First-principles data

Crystal; Case; Functional; Remark; A_iso(³¹P) [MHz]; ³¹P anisotropic hyperfine coupling constant b (A∥ = a + 2b) [MHz]
GaP (gallium phosphide); Te-H pair (Te_P–H_i), charge +1, spin 1/2, about Cs symmetry, nucleus: P with 4 Ga at 2.36 Å, 2.36 Å from the atom with the most spin; PBEsol on HSE06 geometries; "this charge is never the stable one; the isotropic part lacks core polarization; in a test radical the isotropic part was over 25% off the all-electron value"; 63.6; 11.4
4H-silicon carbide; pair made of P incorporated on the C sublattice and vanadium incorporated on the Si sublattice, 4H polytype, charge 0, spin 1, on the quasi-cubic site of C and the quasi-cubic site of Si, about C3v symmetry, nucleus: P with 3 Si at 2.15 to 2.16 Å and 1 V at 2.28 Å, part of the defect, 2.28 Å from the atom with the most spin; PBEsol on HSE06 geometries; "the isotropic part lacks core polarization; in a test radical the isotropic part was over 25% off the all-electron value"; -62.0; -0.68